Calculated properties

At the PBEsol+SOC level, Cs<sub>4</sub>ZnSb<sub>2</sub> (space group R-3m, rhombohedral) shows a cell volume per atom of 50.6 Å³/atom. At the r²SCAN level, Ca<sub>2</sub>BiSb<sub>2</sub> (space group Immm, orthorhombic) ((100) in-plane biaxial strain of +2.4%) shows a cell volume per atom of 31.3 Å³/atom. At the GGA-PBEsol level, HfPt<sub>6</sub>Si<sub>4</sub> (space group P-6m2, hexagonal) shows an elastic modulus C<sub>33</sub> of 301.5 GPa, an elastic modulus C<sub>44</sub> of 51.19 GPa, a Poisson's ratio (Hill) of 0.395, a v<sub>L</sub> (polycrystal) of 4.398 km/s, an isotropic aggregate V<sub>S</sub> of 1.834 km/s and a Debye temperature Θ<sub>D</sub> from the average sound velocity of 250.1 K. According to HISS, Rb<sub>2</sub>ZrClI<sub>3</sub>Br<sub>2</sub> (space group Cm, monoclinic) (uniaxial [001] strain of +1%) has a theoretical bandgap energy of 3.34 eV. According to N12, BaIrTe (space group P-6m2) has a N(E) within ~0.2 eV of E<sub>F</sub> of 0.864 states/eV per atom, an orientationally averaged unscreened plasma frequency of 3.947 eV, an ω<sub>p</sub> (basal plane) of 4.733 eV, an intraband plasma energy for polarisation parallel to the c axis of 1.391 eV, a directionally averaged resistivity–mean free path product of 16.37 10⁻¹⁶ Ω m² and a (ρλ)_ab of 12.06 10⁻¹⁶ Ω m². According to GGA-PBEsol, MgLaCu (space group P4/nmm) has a N(E) within ~0.2 eV of E<sub>F</sub> of 0.761 states/eV per atom, a G<sub>Hill</sub> of 13.01 GPa, an E<sub>VRH</sub> of 35.73 GPa, an elastic modulus C<sub>11</sub> of 57.47 GPa, an elastic modulus C<sub>12</sub> of 48.00 GPa and an elastic modulus C<sub>13</sub> of 38.34 GPa. At the r²SCAN level, BaMgAl (space group I4/mmm, tetragonal) (uniaxial [110] strain of -1%) shows a theoretical bandgap energy of 0.00 eV. According to LDA (VWN), Ir<sub>3</sub>CuAl<sub>4</sub> (space group P4/mmm, tetragonal) has a N(E) within ~0.2 eV of E<sub>F</sub> of 0.333 states/eV per atom.